Simulation summary

| compound | symmetry | case | functional | maximum change in position of a host atom [Å] |
|---|---|---|---|---|
| cubic ZrN | - | H<sub>i</sub><sup>0</sup> center, cell size N<sub>atoms</sub> = 54 | PBE | 0.132 |
| monoclinic Ti<sub>2</sub>WNbO<sub>8</sub> | Cm | F<sub>i</sub><sup>0</sup> center, cell size N<sub>atoms</sub> = 36 | r²SCAN | 0.480 |
| trigonal SnGeO<sub>4</sub> | P-3m1 | H<sub>i</sub><sup>0</sup> center, cell size N<sub>atoms</sub> = 24 | rVV10 | 0.352 |
| rutile-type IrO<sub>2</sub> | - | O<sub>i</sub><sup>0</sup> center, cell size N<sub>atoms</sub> = 24 | PBEsol | 0.602 |